DFT results

[r2SCAN+rVV10 with HSE06 band edges] P42/mnm CoGa3(100) on F-43m InP(110) (remark: this method failed a lab check: a barrier's change between two metals on one substrate): Ec − EF at the interface = 0.478 eV, EF − Ev at the interface = 0.904 eV
[r2SCAN+rVV10 with HSE06 band edges] platinum ditelluride (0001) (P-3m1)/magnesium fluoride (101) (P4_2/mnm) interface (remark: this method failed a lab check: a barrier's change between two metals on one substrate): Ec − EF at the interface = 3.79 eV, EF − Ev at the interface = 5.84 eV
[r2SCAN with HSE06 band edges] Ru2Si/Ga2AsP(001) stack (remark: this method failed a lab check: a barrier's change between two contacts on one III–V crystal; this method failed a lab check: a barrier's change between two nitrides or other such compounds on Si or Ge): Ec − EF at the interface = 1.16 eV, EF − Ev at the interface = 0.645 eV
[r2SCAN+rVV10 with HSE06 band edges] Cmcm NiB(110) on P4/nmm WO3(001) (remark: this method failed a lab check: a barrier's change between two metals on one substrate): Ec − EF at the interface = -0.849 eV, EF − Ev at the interface = 2.51 eV
[r2SCAN+rVV10 with HSE06 band edges] tin(100) on a hafnium oxide (110) (polar orthorhombic hafnia type) substrate: Ec − EF at the interface = 2.39 eV
[r2SCAN+rVV10 with HSE06 band edges] CoGa(110) (Pm-3m)/Ag2BaSnSe4(001) (I222) interface, coincidence cell 2 (remark: this method failed a lab check: a barrier's change between two metals on one substrate): Ec − EF at the interface = 0.884 eV, EF − Ev at the interface = -0.0115 eV
[r2SCAN+rVV10 with HSE06 band edges] monolayer SnSe on Sb(0001) (remark: this method failed a lab check: a barrier's change between two contacts, against spectra): Ec − EF at the interface = 0.823 eV, EF − Ev at the interface = 0.722 eV
[r2SCAN+rVV10 with HSE06 band edges] tin(110) (I4_1/amd)/yttrium orthosilicate (20-1) (C2/c) interface, coincidence cell 3 (remark: this method failed a lab check: a barrier's change between two metals on one substrate): Ec − EF at the interface = 2.36 eV, EF − Ev at the interface = 4.20 eV
[r2SCAN+rVV10 with HSE06 band edges] carbon(0001) (P6_3/mmc)/barium metasilicate (001) (P2_12_12_1) interface (remark: this method failed a lab check: a barrier's change between two metals on one substrate): Ec − EF at the interface = 4.35 eV, EF − Ev at the interface = 2.11 eV
[r2SCAN+rVV10 with HSE06 band edges] indium(101) (I4/mmm)/boron nitride (0001) (P6_3/mmc) interface (remark: this method failed a lab check: a barrier's change between two metals on one substrate): Ec − EF at the interface = 2.46 eV, EF − Ev at the interface = 3.05 eV
[r2SCAN+rVV10 with HSE06 band edges] zirconium disilicide (010) (Cmcm)/Ba3In2O6(001) (I4/mmm) interface (remark: this method failed a lab check: a barrier's change between two metals on one substrate): Ec − EF at the interface = -0.273 eV, EF − Ev at the interface = 2.39 eV
[r2SCAN+rVV10 with HSE06 band edges] molybdenum dioxide (010) (P2_1/c)/boron suboxide (0001) (R-3m) interface (remark: this method failed a lab check: a barrier's change between two metals on one substrate): Ec − EF at the interface = 0.215 eV, EF − Ev at the interface = 2.59 eV